{"formula": "interstitial C at the asymmetric 70° grain boundary (10 -6 -4 1)/(8 -6 -2 -9) in hcp Ru", "case": "site ranked 3 of 94 from the most stable by a learned potential, 0.99 solute atoms per nm²", "xc": "PBEsol", "remark": "not checked against measurements", "solute energy relative to that at its most favourable site in bulk Ru (negative values indicate a segregation tendency) [eV]": -1.58}